DFT results

When orthorhombic LaScSe2O2 (Aea2, No. 41) is calculated with DFT (r2SCAN), the mean distance from La to its 4 nearest neighbours is 2.387 Å.
We ran DFT (PBEsol) on triclinic Sc4La3BiO12 (P1, No. 1) and found that its mean distance from La to its 4 nearest neighbours is 2.423 Å.
When LaYO2BrI (Imm2) is calculated with r2SCAN+D3(BJ), the mean distance from La to its 4 nearest neighbours is 2.390 Å.
We ran r2SCAN+D3(BJ) on monoclinic La4TeSe3At4 (Cm, No. 8) and found that its mean distance from La to its 4 nearest neighbours is 3.017 Å.